amorphous oxide of In and Zn in the atomic ratio 1:1, Zn atom (bonded to 4 O; 2.09 Å from the defect) at an O vacancy holding one H (charge +1; as H on metal; the missing O was bonded to 2 In and 1 Zn; nearest metals In at 2.0 Å, Zn at 2.1 Å, In at 2.2 Å, In at 3.1 Å and Zn at 3.7 Å) by r2SCAN (remark: such values missed their lab check; a learned potential made the glass) => ⁶⁷Zn quadrupole coupling C_Q (eQV_zz/h) -23.5 MHz, EFG asymmetry parameter η 0.61
amorphous indium gallium zinc oxide with an atomic ratio of In:Ga:Zn = 1:3:2, Zn atom (bonded to 4 O; 3.90 Å from the defect) at an O vacancy (charge +2; the missing O was bonded to 1 In, 1 Ga and 2 Zn; nearest metals In at 2.4 Å, Zn at 2.5 Å, Zn at 2.8 Å, Ga at 3.0 Å and Ga at 3.3 Å) by LAK on r²SCAN geometries (remark: such values missed their lab check; a learned potential made the glass) => ⁶⁷Zn quadrupole coupling C_Q (eQV_zz/h) 23.3 MHz
am-InGaZnO4, Zn atom (bonded to 4 O at 1.85 to 2.17 Å), defect-free, quenched sample 7 by r²SCAN with semicore states (remark: such values missed their lab check; a learned potential made the glass; the sign means little, as η is near 1) => ⁶⁷Zn quadrupole coupling C_Q (eQV_zz/h) -37.1 MHz
amorphous In-Zn oxide (In:Zn = 1:3), Zn atom (bonded to 4 O at 1.96 to 2.03 Å) (the higher in coupling of 2 such), defect-free, quenched sample 4 by HSE06 on r²SCAN geometries (remark: such values missed their lab check; a learned potential made the glass) => ⁶⁷Zn quadrupole coupling C_Q (eQV_zz/h) 21.5 MHz